DFT results

Within r2SCAN, ScTiO$_{3}$ in R3m is found to have a density ρ of 3.908 g/cm3, a mean nearest-neighbour distance of 1.958 Å, a lattice parameter a of 5.370 Å, a lattice parameter c of 7.187 Å and a mean Sc-site bond distance (CN = 3) of 2.095 Å.
Within PBEsol, Fe3PtPd4 in P4/mmm is found to have a density ρ of 11.96 g/cm3, a mean nearest-neighbour distance of 2.664 Å, a lattice parameter a of 5.361 Å, a lattice parameter c of 3.806 Å and a mean Pd-site bond distance (CN = 12) of 2.684 Å.